First-principles data

the gas-phase dissociative ionization e⁻ + SnCl2(NMe3) → SnCl2 + NMe3⁺ + 2 e⁻ was studied in CCSD(T)//ωB97X-D3(BJ) (remark: not checked against measurements), where its 0 K thermochemical threshold energy equals 9.04 eV.
Within B2GP-PLYP-D3(BJ)//ωB97X-D3(BJ), the gas-phase dissociative electron ionization of ScCl3(py) with loss of Cl⁺, leaving neutral ScCl2(py) and 2 outgoing electrons (py: pyridine) (remark: not checked against measurements) is found to have a 0 K thermochemical threshold energy of 18.25 eV.
Within CCSD(T)//ωB97X-D3(BJ), the gas-phase dissociative ionization e⁻ + Mo(C4H6)(CO)2 → Mo(CO)2 + 1,3-C4H6⁺ + 2 e⁻ (ligand: butadiene) (remark: not checked against measurements; a ground state's spin is unsure) is found to have a 0 K thermochemical threshold energy of 12.17 eV.
Within ωB97M-V//ωB97X-D3(BJ), the gas-phase dissociative electron attachment e⁻ + Co(vtms)(CO)2(NO) → Co(vtms)(CO)2 + NO⁻ (vtms: vinyltrimethylsilane) (remark: not checked against measurements; spin-contaminated) is found to have a 0 K thermochemical threshold energy of 0.98 eV.
NbF4(NH3)⁺ formation from gas-phase NbF5(NH3) (e⁻ + NbF5(NH3) → NbF4(NH3)⁺ + F + 2e⁻) was studied in CCSD(T)//ωB97X-D3(BJ) (remark: not checked against measurements), where its 0 K thermochemical threshold energy equals 12.66 eV.
Within r2SCAN-D4//ωB97X-D3(BJ), the gas-phase ion-pair formation e⁻ + TiCl3(dmae) → TiCl2(dmae)⁺ + Cl⁻ + e⁻ (dmae: 2-dimethylaminoethoxo) (remark: not checked against measurements) is found to have a 0 K thermochemical threshold energy of 6.66 eV.
Within CCSD(T)//ωB97X-D3(BJ), the gas-phase dissociative electron attachment e⁻ + AlMe2(dmae) → AlMe2⁻ + dmae (dmae: 2-dimethylaminoethoxo) (remark: not checked against measurements) is found to have a 0 K thermochemical threshold energy of 5.06 eV.
the dissociative attachment process e + SeCl(NiPr2) → Cl + Se(NiPr2)⁻ in the gas phase was studied in B2GP-PLYP-D3(BJ)//ωB97X-D3(BJ) (remark: not checked against measurements), where its 0 K thermochemical threshold energy equals 1.21 eV.
the gas-phase dissociative ionization e⁻ + C5Me5H → C5Me5 + H⁺ + 2 e⁻ (parent molecule: pentamethylcyclopentadiene) was studied in CCSD(T)//ωB97X-D3(BJ), where its 0 K thermochemical threshold energy equals 16.98 eV.
the gas-phase ion-pair formation e⁻ + LaH(NMe2)2 → La(NMe2)2⁺ + H⁻ + e⁻ was studied in PBE0-D3(BJ)//ωB97X-D3(BJ) (remark: not checked against measurements), where its 0 K thermochemical threshold energy equals 6.81 eV.
the gas-phase dissociative ionization e⁻ + CrCp(OH) → Cr(OH) + Cp⁺ + 2 e⁻ was studied in B2GP-PLYP-D3(BJ)//ωB97X-D3(BJ) (remark: not checked against measurements), where its 0 K thermochemical threshold energy equals 11.57 eV.
Within CCSD(T)//ωB97X-D3(BJ), the gas-phase dissociative ionization e⁻ + TaCl3(OMe) → TaCl3⁺ + OCH3 + 2 e⁻ (remark: not checked against measurements) is found to have a 0 K thermochemical threshold energy of 12.11 eV.
Within r2SCAN-D4//ωB97X-D3(BJ), the gas-phase dissociative ionization e⁻ + YPhCl2 → YPhCl + Cl⁺ + 2 e⁻ (remark: not checked against measurements) is found to have a 0 K thermochemical threshold energy of 18.38 eV.
the gas-phase dissociative electron attachment e⁻ + Nb(SiMe3)Cl4 → NbCl4⁻ + SiMe3 was studied in B2GP-PLYP-D3(BJ)//ωB97X-D3(BJ) (remark: not checked against measurements), where its 0 K thermochemical threshold energy equals -0.70 eV.
the gas-phase dissociative electron attachment e⁻ + MoCl5(NiPr2) → MoCl5 + NiPr2⁻ was studied in ωB97M-V//ωB97X-D3(BJ) (remark: not checked against measurements; spin-contaminated), where its 0 K thermochemical threshold energy equals 0.34 eV.
the gas-phase dissociative ionization e⁻ + MgCl(NEtMe) → Mg(NEtMe) + Cl⁺ + 2 e⁻ was studied in CCSD(T)//ωB97X-D3(BJ) (remark: not checked against measurements), where its 0 K thermochemical threshold energy equals 17.79 eV.
the electron-attachment-induced cleavage of vapor-phase AsH2(NiPr2) into neutral AsH(NiPr2) and the atomic hydrogen anion was studied in CCSD(T)//ωB97X-D3(BJ) (remark: not checked against measurements), where its 0 K thermochemical threshold energy equals 2.04 eV.
Within B2GP-PLYP-D3(BJ)//ωB97X-D3(BJ), the electron-impact appearance of py⁺ from gaseous Ru(CO)4(py), with neutral Ru(CO)4 and 2 e⁻ as co-products (py: pyridine) (remark: not checked against measurements) is found to have a 0 K thermochemical threshold energy of 10.30 eV.
Within ωB97M-V//ωB97X-D3(BJ), the gas-phase dissociative ionization e⁻ + MgCp(CF3) → MgCp + CF3⁺ + 2 e⁻ (remark: not checked against measurements) is found to have a 0 K thermochemical threshold energy of 12.05 eV.
Within PBE0-D3(BJ)//ωB97X-D3(BJ), the gas-phase dissociative ionization e⁻ + TeMe(NHtBu) → Te(NHtBu)⁺ + CH3 + 2 e⁻ (remark: not checked against measurements; a ground state's spin is unsure) is found to have a 0 K thermochemical threshold energy of 9.57 eV.
Within B2GP-PLYP-D3(BJ)//ωB97X-D3(BJ), the gas-phase ion-pair formation e⁻ + Ti(NMe2)3(O2CH) → Ti(NMe2)3⁺ + O2CH⁻ + e⁻ (remark: not checked against measurements) is found to have a 0 K thermochemical threshold energy of 7.11 eV.
Within B2GP-PLYP-D3(BJ)//ωB97X-D3(BJ), the gas-phase dissociative ionization e⁻ + Te(NEtMe)2 → Te(NEtMe) + NEtMe⁺ (rearranged) + 2 e⁻ (remark: not checked against measurements) is found to have a 0 K thermochemical threshold energy of 6.90 eV.
Within PBE0-D3(BJ)//ωB97X-D3(BJ), the gas-phase dissociative electron attachment e⁻ + Cr(CO)5(CNMe) → Cr(CO)4(CNMe)⁻ + CO (CNMe: methyl isocyanide) (remark: not checked against measurements; the double hybrid and the other functionals disagree) is found to have a 0 K thermochemical threshold energy of 0.18 eV.
the gas-phase dissociative electron attachment e⁻ + Ti(OMe)3(OSiMe3) → Ti(OMe)3 + OSiMe3⁻ was studied in r2SCAN-D4//ωB97X-D3(BJ) (remark: not checked against measurements), where its 0 K thermochemical threshold energy equals 2.11 eV.